| formula | system | method | remark | CBM depth below vacuum [eV] |
|---|---|---|---|---|
| diantimony trisulfide (Sb₂S₃) | atomically thin sheet, biaxial in-plane strain ε = -0.5% | DFT-HSE06 | - | 4.84 |
| diantimony tritelluride (Sb₂Te₃) | atomically thin sheet, biaxial in-plane strain ε = +1.5% | HSEsol | - | 4.66 |
| MoSSe | sheet | PW91 | doubtful | 3.81 |
| HfZrSeS3O2 | sheet, +2% biaxial strain in its plane | DFT (LDA) | doubtful | 4.28 |
| ordered W₀.₅Mo₀.₅S₂ | atomically thin sheet, uniaxially strained by -0.75% along a shortest lattice vector | DFT-PBE | - | 4.05 |
| BiInBr6 | sheet, +1.2% biaxial strain in its plane | DFT (LDA) | - | 4.25 |
| gallium monoselenide (GaSe) | atomically thin sheet, biaxial in-plane strain ε = -2% | DFT (LDA) | - | 3.66 |
| Mo2SSe3 | sheet, +0.75% biaxial strain in its plane | rSCAN | doubtful | 4.47 |